Computed values

cubic ReO₃, at the r2SCAN equilibrium geometry by LAK + Boltzmann transport with a constant mean free path (remark: the same calculation in r2SCAN missed its lab check) → low-field ordinary Hall constant at 295 K (positive if hole-like) -2.46 ×10⁻¹⁰ m³/C
non-crystalline Al₂O₃ with 7.2 surface OH groups per square nanometer, reaction O-H* + MoCl5 → O-MoCl4* + HCl at a full inhibitor layer of methanethiol (bound by MeSH + OH* → CH3S* + H2O; 4.5 per nm²), less one molecule per cell,, A = 1.11 nm², P = 10 Pa by transition-state theory on HSE06-D3(BJ)//r2SCAN+rVV10 (remark: not checked against measurements; an unconfirmed saddle; one patch of a glass that a learned potential made; the slab has a lower form; with estimated vibrations) → lg(r_net / s⁻¹) per site, competing pathways excluded, T = 250 °C -8.2, lg(r_net / s⁻¹) per site, competing pathways excluded, T = 400 °C -5.0, lg(r_net / s⁻¹) per site, competing pathways excluded, T = 550 °C -4.5
gas-phase reaction Al(CH3)3 + SiH(OSiH3)3 → Al(Si(OSiH3)3)(CH3)2 + CH4, second reactant: a molecular model of a hydride; surface modeled: silica by ωB97M-V//ωB97X-D3(BJ) (remark: not checked against measurements) → H(TS) − H(separated reactants) at 298 K on the singlet (S = 0) surface 147.3 kJ mol⁻¹
diamond-cubic Ge (space group Fd-3m), vacancy of Ge next to a vacancy of Ge, at the measured lattice, charge -2, spin 1, about C2h symmetry, nucleus: Ge with 4 Ge at 2.45 to 2.49 Å, 2.49 Å from the atom with the most spin, mean of 4 alike by r2SCAN on HSE06 geometries (remark: the ground state is unsure; probably depends on the cell's size) → Voronoi atomic spin population ρ 0.026 electrons
Si₃₆O₇₅H₆ model of amorphous SiO₂ with a 1:6 OH-to-Si ratio, reaction Si-OH + NH3 → Si-NH2 + H2O of one molecule with one Si-OH bond, at one 1.61 Å bond picked for a low transition state, with the attacked Si bonded to 4 O, and the leaving O to 1 H and 1 Si at an angle of 125° to the bond, in the product by r2SCAN+rVV10 (remark: the glass is a bond-switching model) → interatomic distance from the attacked Si center to the N of the reacting molecule 1.68 angstrom
excess Ir atom in non-crystalline Al₂O₃, q = -1, E_F = E_g/2 above the VBM, average of the lowest-energy sites of all cells by r2SCAN (remark: not checked against measurements; a learned potential made the glass) → solution energy relative to bulk Ir 4.68 eV, E_sol (ref. free Ir atom) -2.42 eV
EtNH2 adsorbed on Ru(0001), with a full layer of H in fcc hollows, undissociated, 0.99 molecules/nm² by r2SCAN+rVV10 → deformation energy of the surface 0.24 eV, adsorbate preparation energy 0.01 eV, adsorbate-surface interaction energy relative to the deformed fragments -0.90 eV, non-local dispersion part of the adsorption energy -0.31 eV
yttrium-doped wurtzite AlN (25% of cation sites), unstressed single-domain crystal, disorder represented by a single Al₃₆Y₁₂N₄₈ quasirandom cell by LDA (remark: the same calculation in r2SCAN+rVV10 missed its lab check) → d33 piezoelectric coefficient 14.7 pm/V, d31 piezoelectric coefficient -6.3 pm/V, d15 piezoelectric coefficient -5.3 pm/V, film piezoelectric modulus d33,f under substrate clamping, along c 8.47 pm/V
gaseous trimethoxoaluminium (Al(OMe)3), Al atom (bonded to 3 O), isolated molecule by PBEsol ΔSCF on r2SCAN+rVV10 geometries (remark: its lab check passed, but lacked some of these elements; its calibration, in a metal, may not carry over) → E_B(Al 2p3/2) (E_vac = 0, calibrated to one experimental line) 80.11 eV
TaI₄(ads) → TaI₃(ads) + I(ads) on Si-terminated TaSi₂(101̄2) by harmonic transition-state theory on r2SCAN+rVV10//rev-vdW-DF2 (remark: the same calculation in rev-vdW-DF2 missed its lab check on barriers) → 200 °C forward rate constant, log10(k/s⁻¹) 12.1, 300 °C forward rate constant, log10(k/s⁻¹) 12.1, 400 °C forward rate constant, log10(k/s⁻¹) 12.1
gas-phase ion-pair formation e⁻ + InH2(tBu) → InH(tBu)⁺ + H⁻ + e⁻ by ωB97M-V//ωB97X-D3(BJ) (remark: not checked against measurements) → thermodynamic energy threshold E_thr at 0 K 8.22 eV
Si₃₂C₁₆O₄₈H₃₂ model of organosilicate glass (SiCOH) in which one bridge in four is CH₂, reaction Si-C + HCl → Si-Cl + H-C of one molecule with one Si-C bond, prior to cleavage of a single 1.87 Å Si–C bond chosen for a low-lying transition state, molecule next to it, target Si bearing 2 O and 2 C, departing C bearing 2 H and 2 Si at 108°, 108° and 120° to that bond by r2SCAN+rVV10 (remark: the glass is a bond-switching model) → Bader charge on the attacked Si atom 3.03 e, partial charge (Bader) on the leaving C -1.43 e, atoms-in-molecules (AIM) net charge of the molecule's chlorine -0.48 e, Bader charge on the transferred H atom 0.43 e
gas-phase dissociative electron attachment e⁻ + Zr(NCO)(OMe)3 → Zr(NCO)(OMe)2 + OCH3⁻ by PBE0-D3(BJ)//ωB97X-D3(BJ) (remark: not checked against measurements) → thermodynamic energy threshold E_thr at 0 K 3.35 eV
aqueous cleavage of the Sb-O bond of Sb(OH)2-OSb(OH)2 (a cluster model of the native oxide of a III-V compound of Sb) by HF with H3O⁺, 3 additional explicit water molecules, 1 M preassociated etchant, associative pathway by r2SCAN-D4/SMD//B3LYP-D4 (remark: this method missed its lab check; no saddle was found, so a constrained structure stands in for it) → Gibbs free energy difference ΔG at 25 °C of transition state 1 (Sb-F formation accompanied by H transfer) with respect to the sum of the isolated reactants 23.6 kJ mol⁻¹, ΔG‡ for Sb-O bond cleavage via TS3 measured from the separated reactants at 25 °C -7.6 kJ mol⁻¹
GaAs, Naᵢ, charge state +1, free-carrier scattering neglected, defect concentration 1 × 10²⁰ cm⁻³ by PBEsol (partly with r2SCAN force constants) + T-matrix and Boltzmann transport (remark: the same calculation in r2SCAN missed its lab check on dopants that give free carriers; the defect's scattering is probably a little low) → 300 K lattice thermal conductivity with phonon MFPs boundary-limited to 20 nm 4.90 W/(m K), 300 K lattice thermal conductivity with phonon MFPs boundary-limited to 100 nm 10.1 W/(m K), 300 K lattice thermal conductivity with phonon MFPs boundary-limited to 1000 nm 19.1 W/(m K)
gaseous InMe2(NHtBu), name: (tert-butylamido)dimethylindium by binary-encounter-Bethe (BEB) theory on Hartree-Fock orbitals with an ωB97M-V threshold (remark: not checked against measurements) → total electron ionization (EI) cross-section maximum 23.2 Å², E(σ_max) for electron-impact ionization 76 eV